First-principles data

transition-state theory on r2SCAN+rVV10 predicts that MoCl5 adsorbed on a full inhibitor layer of pivalic acid (bound by tBuCOOH + OH* → C5H9O2* + H2O; 2.8 per nm²), less one molecule per cell, on amorphous SiO2 with 4.1 OH per nm² (1.45 nm² cell) (remark: not checked against measurements; one patch of a glass that a learned potential made; the slab has a lower form; with estimated vibrations) has an Arrhenius parameter Ea of molecular desorption at 400 °C of 1.03 eV, a log10(A_des / s⁻¹) for molecular desorption at 400 °C of 17.5, a log10 of the first-order rate constant for molecular desorption in s⁻¹ at 250 °C of 7.6, a log10 of the first-order rate constant for molecular desorption in s⁻¹ at 400 °C of 9.8 and a log10 of the first-order rate constant for molecular desorption in s⁻¹ at 550 °C of 11.2.